Simulation summary

Q: What does PET-OMat-S+D3(BJ) (machine-learned potential) give for Bi1 Sb3 Se2 Te4 (R3m) (-1.5% biaxial strain parallel to (0001))?
A: The strain energy per atom is 2.459 meV per atom and the average in-plane stress (σ_xx + σ_yy)/2 (tensile > 0) is -0.879 GPa.

Task: estimate the PBEsol result for D022 VPd₃ (I4/mmm) (-2.4% biaxial strain parallel to (001)) (remark: doubtful).
Answer: strain energy per atom 14.53 meV per atom

Task: estimate the MACE-MPA-0 (machine-learned potential) result for Co1 Ge1 Ni1 Si1 (P2₁/m) (ε_[001] = +2.25%, uniaxial).
Answer: strain energy per atom 2.435 meV per atom and longitudinal stress in uniaxial tension (+) or compression (−) 2.852 GPa

Task: estimate the GFN1-xTB (tight binding) result for As1 In1 (ε = +2% along [001], all other strain components zero).
Answer: strain energy per atom 2.206 meV per atom and longitudinal stress in uniaxial tension (+) or compression (−) 1.252 GPa

Task: estimate the PET-OMAD-S (machine-learned potential) result for Al2 Nb1 Ru4 Ti1 (P4/mmm) (-2% biaxial strain parallel to (001)).
Answer: strain energy per atom 15.00 meV per atom and average in-plane stress (σ_xx + σ_yy)/2 (tensile > 0) -8.818 GPa

Task: estimate the MACE-MPA-0 (machine-learned potential) result for Pb2TiSnO6 (Pmm2) (+2% biaxial strain in the (100) plane, other dimensions held).
Answer: strain energy per atom 7.284 meV per atom and average in-plane stress (σ_xx + σ_yy)/2 (tensile > 0) 3.944 GPa

Task: estimate the PET-OMat-S (machine-learned potential) result for C2 Fe1 Li1 O6 (R32) (ε = +1.5% along [0001], all other strain components zero).
Answer: strain energy per atom 0.830 meV per atom and longitudinal stress in uniaxial tension (+) or compression (−) 1.697 GPa

Task: estimate the PET-MAD-S 1.6 (machine-learned potential) result for Al4 N3 P1 (Pm) (+0.5% biaxial strain parallel to (001)).
Answer: strain energy per atom 0.570 meV per atom and average in-plane stress (σ_xx + σ_yy)/2 (tensile > 0) 1.462 GPa

Q: What does GFN1-xTB (tight binding) give for ordered GaAs₀.₅P₀.₅ (Cm) (ε_[001] = +2%, uniaxial)?
A: The strain energy per atom is 3.414 meV per atom and the longitudinal stress in uniaxial tension (+) or compression (−) is 2.325 GPa.

Task: estimate the Tersoff (force field) result for ordered Ge₀.₄Si₀.₆ (Imm2) (ε_[001] = -0.5%, uniaxial).
Answer: strain energy per atom 0.166 meV per atom and longitudinal stress in uniaxial tension (+) or compression (−) -0.510 GPa

Q: What does PBE+D3(BJ) give for a sheet of Ga2SeS (+2% uniaxial strain along a shortest lattice vector, other dimensions held)?
A: The strain energy per atom is 2.936 meV per atom and the uniaxial membrane stress (negative in compression) is 1.554 N/m.

Q: What does PET-MAD-S 1.6 (machine-learned potential) give for a freestanding sheet of Mo1 S6 W2 (in-plane uniaxial ε = +2.4%, ⊥ shortest lattice translation, other dimensions kept constant)?
A: The strain energy per atom is 7.484 meV per atom and the uniaxial membrane stress (negative in compression) is 3.311 N/m.

Q: What does PET-OMat-S (machine-learned potential) give for Bi2 Ga1 Tl1 (P4/mmm) (ε_[100] = +0.8%, uniaxial)?
A: The strain energy per atom is 0.181 meV per atom and the longitudinal stress in uniaxial tension (+) or compression (−) is 0.255 GPa.

Q: What does LAK give for F1 H1 Sr1 (F4̄3m) (+1.5% biaxial strain parallel to (001))?
A: The strain energy per atom is 2.157 meV per atom and the average in-plane stress (σ_xx + σ_yy)/2 (tensile > 0) is 1.633 GPa.

Task: estimate the PBE result for ordered In₀.₅Al₀.₅N (P3m1) (-3% biaxial strain parallel to (0001)).
Answer: strain energy per atom 23.26 meV per atom and average in-plane stress (σ_xx + σ_yy)/2 (tensile > 0) -9.636 GPa

Task: estimate the MACE-MPA-0 (machine-learned potential) result for As1 Co1 Rh1 (Pnma) (ε_[010] = +3.6%, uniaxial).
Answer: strain energy per atom 9.448 meV per atom and longitudinal stress in uniaxial tension (+) or compression (−) 6.388 GPa